Relaxed structures from a DFT study of these cases:
- an O vacancy with added 2 H near the interface of monoclinic HfO2(001) on amorphous SiO2
- an O vacancy near the interface of monoclinic HfO2(001) on amorphous SiO2

They can include metastable forms and reference structures, such as a clean host or a free molecule. Learned potentials proposed many of the starting structures, and made any amorphous part.

A periodic cell (H2Hf50O177Si39), relaxed in r2SCAN:
268
Lattice="11.4649 0 0 0.1224 11.5557 0 0 0 26.6217" pbc="T T T"
O 0.535 4.074 0.047
O 10.495 1.829 0.099
O 2.878 8.636 0.089
O 7.935 8.841 0.114
O 3.45 11.312 0.089
O 1.159 6.728 0.187
O 6.145 4.159 0.295
O 2.78 2.286 0.515
O 9.651 5.289 0.53
O 0.588 9.306 0.512
O 7.453 0.24 0.628
Hf 5.676 11.402 0.7
O 5.445 7.001 0.769
Hf 3.533 6.771 0.964
Hf 9.994 9.013 0.977
Hf 0.781 2.224 1.22
Hf 7.757 4.484 1.23
Hf 9.125 0.781 1.402
Hf 4.729 3.188 1.393
Hf 0.134 5.577 1.578
Hf 2.409 10.092 1.55
O 3.602 4.88 1.745
Hf 6.82 7.98 1.675
O 1.19 0.305 1.773
O 8.306 2.679 1.794
O 5.85 9.719 1.885
O 10.629 7.346 1.992
O 5.476 1.437 2.364
O 10.136 10.681 2.398
O 0.919 3.763 2.542
O 7.749 6.156 2.452
O 3.293 8.351 2.562
O 10.814 1.74 2.735
O 8.614 8.663 2.719
O 6.297 4.013 2.813
O 1.689 6.272 2.8
O 3.862 10.965 2.779
O 10.339 5.111 3.231
O 8.15 0.553 3.288
O 3.563 2.851 3.258
O 1.259 9.734 3.285
O 5.901 7.578 3.502
Hf 7.14 2.283 3.683
Hf 2.615 4.609 3.699
Hf 9.492 6.962 3.705
Hf 4.839 9.342 3.748
Hf 0.337 11.553 3.657
Hf 3.975 1.042 4.044
Hf 1.772 7.92 4.127
Hf 8.672 10.292 4.099
Hf 10.863 3.341 4.153
Hf 6.32 5.678 4.165
O 1.94 0.79 4.403
O 6.656 10.031 4.449
O 8.854 3.037 4.487
O 4.321 5.394 4.454
O 11.223 7.559 4.548
O 5.872 1.307 5.034
O 10.559 10.534 5.05
O 1.316 3.615 5.108
O 8.222 5.918 5.106
O 3.646 8.238 5.146
O 11.146 1.453 5.332
O 6.598 3.771 5.377
O 2.056 6.058 5.396
O 8.943 8.376 5.368
O 4.377 10.711 5.356
O 1.366 8.914 5.948
O 8.288 11.27 5.936
O 3.603 1.989 5.96
O 10.497 4.361 5.953
O 5.953 6.564 6.052
Hf 1.588 1.703 6.303
Hf 8.481 4.04 6.334
Hf 10.846 8.597 6.341
Hf 6.287 10.945 6.3
Hf 3.92 6.34 6.363
Hf 9.922 0.396 6.716
Hf 5.327 2.749 6.723
Hf 3.103 9.641 6.738
Hf 0.776 5.031 6.785
Hf 7.689 7.338 6.78
O 2.08 11.389 7.002
O 8.959 2.211 7.108
O 4.341 4.511 7.115
O 6.691 9.103 7.096
O 11.294 6.818 7.209
O 6.211 1.028 7.652
O 1.669 3.319 7.726
O 4.003 7.932 7.743
O 10.88 10.245 7.656
O 8.561 5.639 7.754
O 0.091 1.268 7.951
O 7.024 3.619 7.979
O 2.43 5.895 8.02
O 9.342 8.168 8.026
O 4.777 10.502 7.955
O 8.826 0.064 8.525
O 2.067 9.311 8.549
O 4.398 2.49 8.623
O 11.145 4.668 8.604
O 6.667 7.033 8.683
Hf 7.918 1.863 8.89
Hf 1.116 11.089 8.923
Hf 3.313 4.193 8.986
Hf 10.209 6.464 9.045
Hf 5.623 8.777 8.953
Hf 4.705 0.596 9.267
Hf 9.391 9.809 9.327
Hf 0.189 2.859 9.382
Hf 7.091 5.191 9.418
Hf 2.471 7.51 9.434
O 2.703 0.474 9.484
O 7.36 9.531 9.714
O 9.631 2.439 9.849
O 5.086 4.927 9.843
O 0.487 7.061 9.884
O 6.623 0.817 10.249
O 11.242 10.045 10.196
O 2.043 3.156 10.329
O 4.405 7.691 10.336
O 8.954 5.334 10.381
O 0.433 0.992 10.541
O 7.312 3.285 10.521
O 2.799 5.586 10.625
O 5.06 10.255 10.595
O 9.624 7.876 10.743
O 2.04 8.723 11.088
O 9 10.88 11.143
O 4.341 1.429 11.166
O 11.255 3.86 11.256
Hf 2.317 1.079 11.523
O 6.711 6.132 11.521
Hf 7.09 10.453 11.528
Hf 9.221 3.61 11.564
Hf 4.689 5.994 11.57
Hf 11.534 8.165 11.69
Hf 6.142 2.18 11.782
Hf 10.83 11.436 11.83
Hf 3.566 9.721 11.868
Hf 1.565 4.539 12.052
O 5.007 3.812 12.433
Hf 8.376 7.035 12.392
O 7.445 8.783 12.447
O 1.41 6.812 12.585
O 11.066 9.747 12.741
O 9.672 1.534 12.789
H 3.369 11.431 12.813
O 7.183 0.591 12.879
O 2.554 2.868 12.893
O 7.651 2.986 13.019
O 3.878 7.908 12.979
O 0.809 0.609 13.139
O 9.315 4.912 13.088
O 3.359 5.474 13.231
O 10.442 7.033 13.184
O 5.446 10.396 13.324
Si 4.016 3.115 13.534
Si 2.704 6.937 13.549
Si 8.278 1.61 13.615
O 4.83 1.614 13.695
O 0.447 4.718 13.665
H 5.866 9.632 13.765
Si 10.565 5.54 13.934
O 1.705 9.857 14.264
Si 4.97 0.125 14.39
O 8.032 6.929 14.375
Si 0.873 11.295 14.486
O 3.979 3.619 15.026
O 10.807 11.038 15.01
O 2.284 7.388 15.062
O 8.24 1.619 15.246
O 3.929 11.076 15.272
O 6.161 0.231 15.451
O 10.373 5.373 15.542
Si 1.612 8.784 15.516
O 8.94 9.143 15.497
O 1.49 0.404 15.789
Si 8.224 7.688 15.764
O 11.509 8.648 15.855
Si 10.343 9.786 15.948
Si 6.949 1.396 16.243
O 6.065 2.757 16.407
O 6.768 7.907 16.417
Si 2.833 11.105 16.446
Si 4.666 3.599 16.471
O 2.379 9.563 16.732
O 4.837 5.157 16.842
O 9.049 6.951 16.977
Si 10.253 5.875 17.07
O 3.582 2.901 17.436
O 0.166 6.583 17.549
O 10.233 10.316 17.457
O 3.305 0.267 17.746
O 7.258 0.81 17.715
O 4.582 7.728 17.664
Si 6.089 8.346 17.802
O 6.326 9.935 17.887
Si 4.215 6.165 17.952
O 2.632 5.986 18.099
O 9.997 4.726 18.23
Si 3.079 1.735 18.416
O 1.509 1.868 18.731
Si 7.058 11.114 18.726
Si 1.214 6.373 18.755
Si 10.093 10.6 19.03
O 6.661 7.721 19.199
O 4.953 5.713 19.315
O 10.786 0.395 19.365
O 8.499 10.705 19.366
O 1.361 7.723 19.615
O 4.008 1.82 19.718
Si 10.699 4.411 19.693
O 0.661 5.183 19.701
Si 0.376 1.518 19.842
O 10.783 9.403 19.88
O 5.965 11.441 19.867
O 10.959 2.853 20.008
Si 6.147 6.469 20.089
O 7.386 5.482 20.339
O 1.843 10.144 20.438
Si 0.755 8.931 20.475
Si 4.835 0.836 20.695
O 9.806 4.92 20.946
O 1.169 1.018 21.188
O 3.678 0.033 21.538
O 5.859 1.734 21.544
O 5.492 6.861 21.529
Si 8.336 5.045 21.575
Si 2.198 11.262 21.574
O 5.239 4.219 21.989
O 0.566 8.494 22.029
O 7.768 3.619 22.162
Si 6.265 3.03 22.396
Si 5.039 5.717 22.587
O 8.292 6.212 22.721
O 1.715 10.626 23.009
O 3.541 5.839 23.11
Si 0.751 9.341 23.397
O 6.075 2.507 23.926
O 5.996 5.822 23.887
O 10.773 9.806 23.934
Si 7.382 6.608 24.023
O 10.129 0.691 24.323
O 1.695 4.69 24.35
O 7.095 8.169 24.272
O 11.242 2.974 24.409
O 8.276 10.407 24.496
O 3.542 1.425 24.588
Si 3.207 5.178 24.564
O 1.341 8.415 24.584
O 10.691 5.486 24.753
Si 9.807 10.756 24.797
Si 4.811 2.436 24.912
O 4.122 3.886 24.933
Si 0.325 4.352 25.06
Si 11.095 1.6 25.201
O 8.132 6.024 25.342
Si 7.266 9.42 25.305
O 1.131 1.055 25.661
O 3.442 6.222 25.715
O 5.934 10.207 25.72
Si 9.684 6.21 25.784
Si 2.764 1.083 25.976
O 10.135 7.723 25.995
Si 1.379 8.215 26.185
O 5.217 1.827 26.379
O 9.977 10.756 26.415

A periodic cell (H2Hf50O177Si39, charge +1, net moment 1 μB), relaxed in r2SCAN:
268
Lattice="11.4649 0 0 0.1224 11.5557 0 0 0 26.6217" pbc="T T T"
O 10.493 1.848 0.106
O 0.523 4.091 0.057
O 2.894 8.65 0.102
O 7.945 8.843 0.103
O 3.45 11.333 0.085
O 1.181 6.742 0.222
O 6.168 4.168 0.295
O 2.792 2.309 0.511
O 9.649 5.326 0.519
O 0.602 9.326 0.519
O 7.464 0.267 0.62
Hf 5.693 11.416 0.66
O 5.47 7.017 0.771
Hf 3.557 6.791 0.966
Hf 10.006 9.034 0.972
Hf 0.788 2.252 1.214
Hf 7.772 4.513 1.234
Hf 9.135 0.803 1.397
Hf 4.738 3.204 1.367
Hf 2.421 10.117 1.547
Hf 0.139 5.598 1.579
Hf 6.836 8.011 1.671
O 1.201 0.331 1.774
O 8.322 2.709 1.809
O 3.625 4.906 1.758
O 5.863 9.749 1.886
O 10.647 7.375 2.008
O 5.489 1.472 2.359
O 10.146 10.713 2.408
O 0.929 3.794 2.543
O 7.765 6.189 2.462
O 3.307 8.379 2.579
O 10.829 1.772 2.739
O 8.628 8.695 2.726
O 6.311 4.051 2.817
O 1.695 6.296 2.82
O 3.869 10.992 2.78
O 3.563 2.874 3.236
O 10.336 5.137 3.232
O 8.155 0.582 3.286
O 1.262 9.759 3.277
O 5.911 7.611 3.503
Hf 0.231 0.026 3.647
Hf 7.16 2.321 3.672
Hf 2.642 4.64 3.688
Hf 9.514 6.996 3.705
Hf 4.856 9.377 3.741
Hf 3.994 1.077 4.02
Hf 10.881 3.377 4.145
Hf 1.792 7.956 4.123
Hf 8.692 10.331 4.092
Hf 6.339 5.716 4.159
O 1.956 0.817 4.409
O 8.874 3.062 4.509
O 4.34 5.432 4.469
O 6.678 10.061 4.459
O 11.247 7.579 4.575
O 5.886 1.342 5.035
O 1.329 3.662 5.1
O 8.239 5.958 5.114
O 10.572 10.575 5.056
O 3.67 8.275 5.165
O 11.166 1.496 5.334
O 6.617 3.811 5.378
O 2.082 6.11 5.414
O 8.973 8.418 5.384
O 4.393 10.75 5.351
O 3.619 2.062 5.921
O 1.389 9.001 5.926
O 8.307 11.341 5.931
O 10.52 4.427 5.955
O 5.982 6.625 6.058
Hf 1.612 1.764 6.274
Hf 8.503 4.092 6.327
Hf 10.878 8.66 6.337
Hf 6.308 11 6.28
Hf 3.952 6.398 6.36
Hf 9.933 0.451 6.707
Hf 5.342 2.782 6.702
Hf 3.13 9.688 6.737
Hf 0.792 5.107 6.767
Hf 7.724 7.383 6.776
O 2.149 11.466 7.04
O 9.019 2.283 7.146
O 4.372 4.559 7.116
O 6.757 9.171 7.112
O 11.355 6.909 7.259
O 6.248 1.087 7.658
O 1.674 3.402 7.705
O 10.908 10.312 7.657
O 8.605 5.7 7.762
O 4.035 7.992 7.778
O 0.129 1.328 7.939
O 4.816 10.557 7.932
O 7.046 3.671 7.972
O 2.466 5.971 8.035
O 9.376 8.23 8.064
O 8.858 0.12 8.541
O 2.031 9.329 8.525
O 4.336 2.48 8.571
O 11.173 4.769 8.622
O 6.696 7.088 8.683
Hf 7.943 1.924 8.895
Hf 3.354 4.252 8.946
Hf 5.705 8.855 8.931
Hf 1.106 11.134 8.879
Hf 10.272 6.568 9.074
Hf 4.773 0.627 9.267
Hf 0.193 2.942 9.333
Hf 7.144 5.25 9.388
Hf 2.533 7.581 9.434
Hf 9.404 9.869 9.359
O 2.752 0.307 9.622
O 5.131 4.979 9.806
O 7.418 9.573 9.77
O 9.656 2.444 9.921
O 0.561 7.165 9.979
O 11.272 10.141 10.228
O 6.666 0.867 10.252
O 2.071 3.194 10.285
O 9 5.422 10.371
O 4.442 7.811 10.41
O 0.44 1.135 10.492
O 7.35 3.365 10.511
O 5.147 10.261 10.528
O 2.862 5.636 10.609
O 9.74 7.971 10.817
O 4.387 1.529 11.105
O 2.145 8.903 11.129
O 11.28 3.904 11.239
O 9.021 10.95 11.192
Hf 2.365 1.231 11.41
O 6.767 6.187 11.516
Hf 9.23 3.731 11.56
Hf 4.772 5.941 11.589
Hf 7.065 10.512 11.624
Hf 10.636 0.16 11.713
Hf 0.185 8.299 11.735
Hf 6.173 2.233 11.783
Hf 3.883 9.44 11.894
Hf 1.578 4.611 11.981
H 2.957 11.1 12.223
O 5.048 3.919 12.399
Hf 8.419 7.099 12.436
O 7.513 8.836 12.46
O 1.525 6.878 12.553
O 11.402 10.129 12.727
O 2.553 2.902 12.816
O 7.231 0.686 12.892
O 9.72 1.627 12.921
O 7.708 3.093 13.01
O 4.052 7.691 12.982
O 9.43 5.057 13.053
O 5.311 10.625 13.062
O 3.343 5.341 13.226
O 0.785 0.689 13.287
O 10.556 7.206 13.271
Si 4.004 3.248 13.499
O 4.896 1.774 13.569
O 0.52 4.818 13.631
Si 2.778 6.828 13.58
Si 8.272 1.715 13.672
H 0.765 1.457 13.881
Si 10.66 5.664 13.953
O 1.723 9.48 14.123
Si 4.955 0.219 14.194
Si 0.615 10.764 14.227
O 8.022 6.874 14.375
O 3.641 11.519 14.83
O 10.599 10.568 14.935
O 3.863 3.563 15.039
O 2.439 7.201 15.114
O 8.105 1.684 15.284
O 6.003 0.239 15.407
O 10.495 5.432 15.547
Si 1.839 8.646 15.548
O 1.276 11.49 15.624
Si 8.139 7.383 15.891
O 9.137 8.66 15.943
O 0.346 8.587 16.133
Si 2.766 11.144 16.135
Si 6.795 1.375 16.25
Si 10.459 9.521 16.165
O 6.681 7.783 16.419
O 5.899 2.721 16.471
Si 4.518 3.591 16.507
O 2.829 9.543 16.457
O 4.699 5.158 16.829
O 8.689 6.337 17.026
Si 10.143 5.644 17.121
O 3.186 0.373 17.413
O 3.397 2.991 17.496
O 4.462 7.708 17.641
O 10.384 10.305 17.552
O 7.151 0.745 17.688
O 11.309 6.584 17.748
Si 5.979 8.293 17.769
O 6.252 9.878 17.82
Si 4.051 6.163 17.934
O 2.446 6.035 18.001
O 10.088 4.382 18.171
Si 2.958 1.686 18.332
O 1.404 1.725 18.743
Si 6.999 11.027 18.685
Si 1.067 6.349 18.786
Si 10.063 10.545 19.107
O 6.537 7.686 19.176
O 4.763 5.718 19.316
O 8.448 10.609 19.293
O 10.686 0.347 19.542
O 3.94 1.617 19.59
Si 10.698 4.28 19.707
O 0.636 5.1 19.72
O 1.285 7.675 19.659
Si 0.345 1.428 19.942
O 5.952 11.328 19.873
O 10.71 9.345 19.986
Si 6.014 6.434 20.055
O 10.988 2.782 20.192
O 7.25 5.429 20.275
Si 0.701 8.88 20.536
O 1.8 10.085 20.472
Si 4.798 0.747 20.639
O 9.705 4.897 20.825
O 1.195 0.955 21.252
O 5.778 1.743 21.433
Si 8.248 5.018 21.482
O 5.425 6.846 21.515
O 3.809 11.51 21.544
Si 2.21 11.188 21.605
O 5.176 4.209 21.994
O 7.706 3.59 22.089
O 0.547 8.438 22.087
Si 6.205 3.001 22.327
Si 5.007 5.711 22.59
O 8.243 6.189 22.63
O 1.751 10.56 23.048
O 3.52 5.846 23.141
Si 0.762 9.303 23.434
O 6.043 2.446 23.852
O 5.99 5.828 23.872
Si 7.387 6.602 23.962
O 10.8 9.804 23.981
O 7.115 8.167 24.24
O 10.133 0.698 24.327
O 11.203 2.999 24.418
O 1.725 4.629 24.382
O 8.293 10.408 24.496
O 3.526 1.435 24.579
Si 3.221 5.163 24.585
O 1.351 8.37 24.611
O 10.742 5.533 24.753
Si 9.818 10.764 24.806
Si 4.815 2.422 24.88
O 4.167 3.89 24.947
Si 0.329 4.36 25.065
Si 11.084 1.621 25.202
O 8.169 6.031 25.269
Si 7.28 9.409 25.281
O 1.125 1.093 25.672
O 3.446 6.205 25.741
O 5.951 10.2 25.71
Si 9.698 6.235 25.761
Si 2.76 1.105 25.971
O 10.15 7.744 26.007
Si 1.393 8.22 26.208
O 5.232 1.828 26.353
O 9.979 10.779 26.429

A periodic cell (H2Hf50O177Si39, charge +1, net moment 1 μB), relaxed in r2SCAN:
268
Lattice="11.4649 0 0 0.1224 11.5557 0 0 0 26.6217" pbc="T T T"
O 0.528 4.078 0.043
O 10.481 1.835 0.095
O 2.875 8.639 0.082
O 7.93 8.842 0.111
O 3.437 11.317 0.085
O 1.167 6.731 0.199
O 6.128 4.159 0.298
O 2.771 2.291 0.508
O 9.641 5.291 0.535
O 0.582 9.307 0.5
O 7.441 0.249 0.62
O 5.456 7.005 0.748
Hf 5.667 11.4 0.671
Hf 3.544 6.777 0.932
Hf 9.989 9.016 0.964
Hf 0.77 2.232 1.209
Hf 7.742 4.492 1.226
Hf 9.114 0.787 1.389
Hf 4.707 3.188 1.377
Hf 2.395 10.094 1.537
Hf 0.126 5.581 1.572
Hf 6.816 7.989 1.668
O 1.179 0.311 1.773
O 8.292 2.688 1.801
O 3.596 4.898 1.752
O 5.838 9.724 1.883
O 10.626 7.355 2.001
O 5.462 1.448 2.366
O 10.12 10.691 2.395
O 0.903 3.77 2.538
O 7.74 6.163 2.458
O 3.278 8.351 2.562
O 10.803 1.748 2.734
O 8.605 8.668 2.72
O 6.284 4.024 2.818
O 1.661 6.271 2.826
O 3.843 10.966 2.776
O 3.527 2.848 3.233
O 10.322 5.115 3.234
O 8.132 0.558 3.282
O 1.234 9.731 3.267
O 5.879 7.576 3.494
Hf 0.323 11.553 3.642
Hf 7.128 2.291 3.672
Hf 2.607 4.615 3.689
Hf 9.486 6.966 3.697
Hf 4.823 9.345 3.735
Hf 3.962 1.049 4.021
Hf 10.848 3.35 4.142
Hf 1.762 7.931 4.117
Hf 8.657 10.301 4.083
Hf 6.307 5.685 4.16
O 1.925 0.778 4.416
O 6.642 10.031 4.449
O 8.841 3.04 4.5
O 4.31 5.386 4.478
O 11.218 7.552 4.566
O 5.853 1.305 5.037
O 10.535 10.543 5.044
O 1.297 3.627 5.103
O 8.208 5.92 5.114
O 3.637 8.237 5.159
O 11.134 1.462 5.333
O 4.356 10.714 5.346
O 6.58 3.769 5.387
O 2.051 6.071 5.422
O 8.937 8.378 5.372
O 3.585 2.037 5.917
O 1.353 8.975 5.92
O 8.268 11.293 5.927
O 10.486 4.375 5.966
O 5.947 6.58 6.057
Hf 1.579 1.731 6.276
Hf 8.466 4.048 6.333
Hf 10.841 8.615 6.33
Hf 6.268 10.961 6.278
Hf 3.92 6.349 6.366
Hf 9.892 0.412 6.696
Hf 5.308 2.738 6.714
Hf 3.096 9.645 6.734
Hf 0.759 5.059 6.777
Hf 7.696 7.334 6.772
O 8.953 2.229 7.127
O 4.343 4.517 7.149
O 6.703 9.114 7.089
O 2.139 11.443 7.062
O 11.308 6.853 7.24
O 10.87 10.273 7.644
O 6.198 1.041 7.663
O 1.644 3.353 7.724
O 8.569 5.647 7.771
O 3.994 7.948 7.77
O 0.089 1.288 7.939
O 4.771 10.516 7.927
O 7.002 3.622 7.991
O 2.434 5.923 8.05
O 9.338 8.185 8.034
O 8.819 0.08 8.524
O 1.99 9.28 8.516
O 4.269 2.413 8.581
O 11.152 4.711 8.636
O 6.652 7.024 8.687
Hf 7.893 1.866 8.892
Hf 5.669 8.8 8.907
Hf 1.068 11.1 8.869
Hf 3.306 4.195 8.964
Hf 10.22 6.51 9.065
Hf 4.69 0.569 9.287
Hf 9.371 9.825 9.338
Hf 0.133 2.882 9.358
Hf 7.099 5.193 9.421
Hf 2.471 7.539 9.431
O 2.697 0.182 9.724
O 7.384 9.535 9.713
O 5.084 4.889 9.849
O 9.617 2.446 9.859
O 0.523 7.118 9.931
O 11.248 10.099 10.204
O 6.572 0.824 10.258
O 2.024 3.096 10.324
O 8.956 5.366 10.399
O 4.394 7.747 10.413
O 0.419 0.982 10.514
O 7.31 3.283 10.535
O 5.127 10.202 10.494
O 2.813 5.563 10.635
O 9.667 7.907 10.745
O 4.299 1.504 11.144
O 8.955 10.929 11.135
O 2.112 8.909 11.155
O 11.253 3.844 11.266
Hf 2.275 1.276 11.482
O 6.706 6.101 11.529
Hf 9.204 3.628 11.584
Hf 4.715 5.858 11.63
Hf 7.044 10.451 11.581
Hf 0.092 8.239 11.724
Hf 6.133 2.169 11.806
Hf 3.897 9.331 11.846
Hf 10.738 11.506 11.812
Hf 1.538 4.587 12.05
Hf 8.392 7.032 12.384
O 7.439 8.745 12.373
O 5.008 3.845 12.468
H 3.08 11.207 12.474
O 1.485 6.882 12.562
O 10.997 9.822 12.723
O 9.665 1.606 12.809
O 7.211 0.626 12.893
O 2.548 2.913 12.851
H 3.027 0.363 13.039
O 7.633 3.03 13.032
O 4.044 7.672 13.004
O 5.32 10.577 13.019
O 0.794 0.578 13.054
O 9.342 4.939 13.089
O 10.484 7.069 13.172
O 3.29 5.372 13.282
Si 8.27 1.665 13.65
Si 4.002 3.12 13.56
Si 2.727 6.864 13.595
O 4.866 1.653 13.658
O 0.469 4.797 13.669
Si 10.569 5.587 13.952
O 1.679 9.843 14.211
Si 5.074 0.08 14.254
O 8.093 6.95 14.361
Si 0.865 11.29 14.436
O 10.817 11.058 15.004
O 3.87 3.532 15.071
O 2.329 7.416 15.062
O 3.938 11.103 15.075
O 8.22 1.66 15.271
O 6.195 0.188 15.39
O 10.387 5.392 15.548
Si 1.644 8.819 15.506
O 8.973 9.158 15.508
O 1.532 0.436 15.682
Si 8.247 7.706 15.764
O 11.55 8.682 15.879
Si 10.367 9.81 15.966
Si 6.91 1.366 16.238
Si 2.913 11.163 16.311
O 5.994 2.709 16.395
O 6.785 7.886 16.402
Si 4.621 3.586 16.492
O 2.46 9.63 16.657
O 4.822 5.162 16.769
O 9.073 6.97 16.977
Si 10.271 5.891 17.085
O 3.555 2.993 17.537
O 0.19 6.593 17.546
O 10.267 10.362 17.462
O 3.426 0.349 17.574
O 4.588 7.713 17.639
O 7.215 0.787 17.709
Si 6.095 8.328 17.781
Si 4.229 6.15 17.92
O 6.317 9.917 17.865
O 2.647 5.983 18.094
O 10.017 4.737 18.235
Si 3.097 1.717 18.398
O 1.52 1.73 18.704
Si 7.045 11.082 18.723
Si 1.237 6.382 18.757
Si 10.091 10.595 19.043
O 6.67 7.704 19.177
O 4.998 5.668 19.255
O 8.493 10.677 19.347
O 10.758 0.388 19.435
O 1.391 7.736 19.608
O 4.004 1.742 19.713
Si 10.726 4.411 19.695
O 0.675 5.205 19.711
Si 0.394 1.489 19.852
O 10.787 9.381 19.864
O 5.966 11.383 19.884
O 11.024 2.856 19.977
Si 6.163 6.442 20.057
O 7.409 5.469 20.33
O 1.839 10.153 20.445
Si 0.762 8.931 20.471
Si 4.842 0.788 20.706
O 9.821 4.886 20.952
O 1.191 1.024 21.208
O 5.869 1.709 21.531
O 5.481 6.83 21.486
O 3.69 0.005 21.572
Si 8.347 5.025 21.57
Si 2.205 11.257 21.591
O 5.237 4.194 21.972
O 0.562 8.491 22.024
O 7.768 3.602 22.157
Si 6.266 3.008 22.38
Si 5.037 5.696 22.556
O 8.302 6.192 22.719
O 1.711 10.618 23.022
O 3.54 5.819 23.089
Si 0.747 9.332 23.394
O 6.066 2.493 23.914
O 5.992 5.814 23.86
O 10.771 9.797 23.943
Si 7.38 6.591 24.009
O 10.12 0.69 24.319
O 1.692 4.687 24.347
O 7.097 8.154 24.267
O 11.23 2.977 24.404
Si 3.207 5.171 24.545
O 8.271 10.402 24.492
O 3.529 1.423 24.58
O 1.333 8.397 24.579
O 10.688 5.489 24.754
Si 9.801 10.754 24.791
Si 4.803 2.43 24.897
O 4.119 3.882 24.935
Si 0.32 4.353 25.053
Si 11.082 1.604 25.193
O 8.12 6.012 25.34
Si 7.263 9.408 25.291
O 1.117 1.064 25.666
O 3.443 6.221 25.695
O 5.93 10.195 25.713
Si 9.672 6.204 25.781
Si 2.752 1.087 25.967
O 10.126 7.715 26.003
Si 1.376 8.212 26.178
O 5.206 1.823 26.37
O 9.966 10.761 26.413
